Calculated properties

According to r²SCAN ΔSCF on r²SCAN+rVV10 geometries, a Cl atom (in Cl2Si; bonded to Si, and to Al of the surface; Cl-Si 2.35 Å, Cl-surface Al 2.28 Å) of the adsorbed product of the step SiCl3* → SiCl2* + Cl* (earlier: Si2Cl6 dissociates at its bond to SiCl3; SiCl3 = trichlorosilyl) on bare (0001) surface of α-Al2O3 (coverage 0.73 per nm²) (remark: not checked against measurements; the product may have lower forms) has a chemical shift ΔEb of the chlorine 2p3/2 binding energy relative to chlorine bonded to silicon in Si2Cl6 vapour of -1.25 eV, a Cl 2p3/2 CLS in the initial-state approximation, relative to Cl bonded to Si in isolated Si2Cl6 molecules of -0.25 eV and a final-state term of ΔBE(Cl 2p3/2) vs. gas-phase Si2Cl6 (reference Cl bonded to Si) of -1.00 eV. At the rev-vdW-DF2 level, the band of the bend of NH bonded to Hf and Si (one mode per cell) at the reacting site after the step N-H* + Hf(NMe2)4 → N-Hf(NMe2)3* + HNMe2 on (10-10)-oriented β-Si3N4 with 4.5 NH2 and 4.5 NH surface species per nm² (1.3 nm² cell) (remark: not checked against measurements; the product may have lower forms) shows a surface-normal component of the infrared intensity per cell of 70 km/mol. At the harmonic transition-state theory on RPBE//rev-vdW-DF2 level, Ru(acac)2(CO)2* → Ru(acac)(CO)2* + acac* on Ru(0001) with 15.7 Zn nm⁻² preadsorbed (1.59 nm² cell, acac: acetylacetonate) (remark: DFT didn't follow the whole path; may be too fast, as any rise to the separated fragments isn't counted; the reactant is unbound in this method, so this means little) shows a lg(k_fwd/s⁻¹) at 200 °C of -7.2, a lg(k_fwd/s⁻¹) at 300 °C of -3.7 and a lg(k_fwd/s⁻¹) at 400 °C of -1.2. According to r²SCAN ΔSCF on r²SCAN+rVV10 geometries, a C atom (bonded to 2 F, and to 2 Al of the surface) of intact adsorbed CF2 on bare Al(111) (coverage 0.91 per nm²) (remark: not checked against measurements; at best metastable, as a reacted form is lower) has a XPS chemical shift of C 1s vs. C bonded to 2 F in CF2(g) (adsorbate-free surface work function added) of -8.11 eV, a C 1s binding-energy shift excluding final-state relaxation, with the pre-adsorption surface work function added (reference: C bonded to 2 F in gas-phase CF2) of -2.19 eV and a final-state (FS) term of the C 1s CLS (ref. C bound to 2 F in CF2 gas, adsorbate-free surface WF added) of -5.92 eV. At the ωB97X-D3(BJ) level, the transition state of the gas-phase ligand exchange GeH4 + Al(C2H5)3 → GeH3CH2CH3 + AlH(C2H5)2 (singlet path) shows an imaginary frequency magnitude of 348 1/cm, a d(Ge–Al) of the additional bond between the reactants of 2.69 Å, a Ge-Al MBO (additional reactant–reactant bond) of 0.32 and an overall charge on the first reactant's atoms by Hirshfeld (stockholder) partitioning of 0.00 e. According to r²SCAN+rVV10, a surface O atom (bonded to H and 2 La; accepting an H bond from O; 0.2 Å above the adsorbate-free surface's top heavy atom) beside the adsorbed product of the step O-Ta(NMe2)4* + H2O → O-Ta(NMe2)3(OH)* + HNMe2 (earlier: Ta(NMe2)5 binds at O-H and loses NMe2 as HNMe2) on hexagonal La2O3(0001) hydroxylated to 10.0 OH groups/nm² (coverage 0.83 per nm²) (remark: one of several forms of this termination; the surface is metastable, as it has a lower form; the product may have lower forms) has an O-H bond distance of 0.96 Å, an O-La bond distance of 2.49 Å and a H···A hydrogen-bond length (accepted from O) of 2.09 Å. According to transition-state theory on RPBE with PBEsol's prefactor, a single W atom adsorbed on the Rh(111) surface at a biaxial tensile strain of 1.5% (remark: not checked against measurements) has a hop frequency per pathway in the easiest direction at 25 °C of 120000 s⁻¹, a hop frequency per pathway in the easiest direction at 100 °C of 3.6e+06 s⁻¹, a hop frequency per pathway in the easiest direction at 250 °C of 1.8e+08 s⁻¹ and a hop frequency per pathway in the easiest direction at 400 °C of 1.5e+09 s⁻¹. At the HSE06 on r²SCAN geometries level, an O atom (neighbours Ga at 1.88 Å (which has 3 O), Zn at 1.93 Å (4 O), Zn at 1.95 Å (4 O), In at 2.29 Å (6 O); 2.81 Å from the defect) at an O vacancy holding two H (charge 0; as two H on metals; the missing O was bonded to 1 In and 2 Ga; nearest metals Ga at 2.1 Å, In at 2.1 Å, Ga at 2.4 Å, Ga at 3.2 Å and In at 3.7 Å) in amorphous In-Ga-Zn oxide (In:Ga:Zn = 3:2:1) (remark: such values missed their lab check; a learned potential made the glass) shows an electric quadrupole coupling constant C_Q of the O-17 nucleus of -1.27 MHz and an asymmetry parameter of the nuclear quadrupole interaction of 0.40.